Computed values

formula & system & theory & remark & result \\
\hline
O-deficient site (V_O) with 2 H added, close to the a-HfO₂/a-InGa₃Zn₂O₈ interface & within non-crystalline HfO₂, 1.0 Å from interface no. 1 & HISS & one site in one model; one charge is only metastable; the same calculation in HSE06 missed its lab check & ε(+2/0) − E_VBM, a-InGa₃Zn₂O₈ 4.15 eV \\
O interstitial near the amorphous Al₂O₃/amorphous InGa₃Zn₂O₈ interface & 0.9 Å into the amorphous InGa3Zn2O8 from interface 2, bonded to 1 Al + 1 Ga + 1 O at charge +2, bonded to 1 Ga + 1 In + 1 Zn at charge -2 & HISS & one site in one model; a metastable level in HSE06; the same calculation in HSE06 missed its lab check & ε(+2/+1) − E_VBM, a-InGa₃Zn₂O₈ 1.49 eV; ε(+1/0) − E_VBM, a-InGa₃Zn₂O₈ 1.06 eV \\